Calculated properties

Formula	Symmetry	Case	Method	Remark	Result
2H-TaTe<sub>2</sub>	-	-	DFT-LDA	-	average DOS within approximately ±0.2 eV of the Fermi level 0.924 states/eV per atom
Hf<sub>2</sub>PdNi<sub>3</sub>Al<sub>2</sub>	P3m1, #156	-	vdW-DF2	-	average DOS within approximately ±0.2 eV of the Fermi level 0.617 states/eV per atom
Ca2YS3	P-3m1	-	HSE	-	average DOS within approximately ±0.2 eV of the Fermi level 0.202 states/eV per atom; VRH shear modulus G 49.10 GPa; aggregate Young's modulus Y (VRH) 120.0 GPa; elastic stiffness constant C<sub>11</sub> 134.7 GPa; elastic stiffness constant C<sub>12</sub> 35.37 GPa; elastic stiffness constant C<sub>13</sub> 45.86 GPa
UCo4Sn	F-43m	-	MGGAC	-	average DOS within approximately ±0.2 eV of the Fermi level 0.976 states/eV per atom
Zr<sub>2</sub>Ta<sub>2</sub>CN<sub>3</sub>	Imm2, #44	-	HSE	-	average DOS within approximately ±0.2 eV of the Fermi level 0.318 states/eV per atom
TaPt<sub>2</sub>S<sub>3</sub>Se<sub>3</sub>	Cm, #8	under biaxial strain of +3.6% in the (100) plane	r2SCAN+D3(BJ)	-	average DOS within approximately ±0.2 eV of the Fermi level 0.505 states/eV per atom; strain energy 12.39 meV per atom; mean in-plane stress (negative in compression) 2.536 GPa
PtS<sub>2</sub>	Pnnm, #58	-	GGA-PBEsol	-	average DOS within approximately ±0.2 eV of the Fermi level 0.426 states/eV per atom; VRH shear modulus G 26.84 GPa; aggregate Young's modulus Y (VRH) 75.50 GPa; Poisson's ratio (Voigt–Reuss–Hill average) 0.406; polycrystalline P-wave velocity 4.558 km/s; transverse sound velocity v<sub>t</sub> of the polycrystalline aggregate 1.811 km/s
BaCuZn<sub>2</sub>	Cmcm, #63	+1.5% uniaxial deformation along [100], cell otherwise fixed	GGA-PBEsol	-	average DOS within approximately ±0.2 eV of the Fermi level 0.513 states/eV per atom; strain energy 1.321 meV per atom; uniaxial stress (tension positive) 1.228 GPa
Ca<sub>2</sub>RuBiO<sub>6</sub>	C2/m, #12	-	GGA-PBEsol	-	average DOS within approximately ±0.2 eV of the Fermi level 0.264 states/eV per atom; spin polarization P close to the Fermi level -30.63 %; largest atomic spin magnetic moment 1.803 Bohr magnetons
Y<sub>5</sub>Cu<sub>4</sub>Al	P4/mmm, #123	in the unit cell of Sc<sub>5</sub>Cu<sub>4</sub>Al	GGA-PBEsol	-	average DOS within approximately ±0.2 eV of the Fermi level 0.540 states/eV per atom; VRH shear modulus G 51.40 GPa; aggregate Young's modulus Y (VRH) 138.5 GPa; elastic stiffness constant C<sub>11</sub> 189.9 GPa; elastic stiffness constant C<sub>12</sub> 127.1 GPa; elastic stiffness constant C<sub>13</sub> 134.5 GPa
Ti<sub>3</sub>Rh	Cmcm, #63	-	r²SCAN	-	average DOS within approximately ±0.2 eV of the Fermi level 0.840 states/eV per atom; VRH shear modulus G 64.81 GPa; aggregate Young's modulus Y (VRH) 170.4 GPa; Poisson's ratio (Voigt–Reuss–Hill average) 0.315; polycrystalline P-wave velocity 6.046 km/s; transverse sound velocity v<sub>t</sub> of the polycrystalline aggregate 3.144 km/s
NbSnTe<sub>4</sub>	C2/m, #12	-	r2SCAN+D3(BJ)	-	average DOS within approximately ±0.2 eV of the Fermi level 0.401 states/eV per atom
Sr2Pt3LiAs4	P-4m2	on the lattice of Sr2Pt3LiSb4	HSEsol	doubtful	average DOS within approximately ±0.2 eV of the Fermi level 0.254 states/eV per atom
TiAu<sub>2</sub>	I4/mmm, #139	[100], [001] shear strain component = +1.2%	TM	-	average DOS within approximately ±0.2 eV of the Fermi level 0.503 states/eV per atom; average Fermi velocity 2.675 10⁵ m/s; spin polarization P close to the Fermi level 41.92 %; largest atomic spin magnetic moment 0.316 Bohr magnetons; strain energy 0.601 meV per atom; tangential stress 1.059 GPa
TaWV<sub>2</sub>C<sub>4</sub>	C2/m, #12	in the unit cell of ZrWV<sub>2</sub>C<sub>4</sub>	GGA-PBEsol	doubtful: the average over energy may be far from the value at the Fermi level itself, and can even change the other way	average DOS within approximately ±0.2 eV of the Fermi level 0.449 states/eV per atom
SrMgNi<sub>2</sub>Si<sub>2</sub>	P-3m1, #164	in the unit cell of SrMgPt<sub>2</sub>Si<sub>2</sub>	GGA-PBEsol	-	average DOS within approximately ±0.2 eV of the Fermi level 0.486 states/eV per atom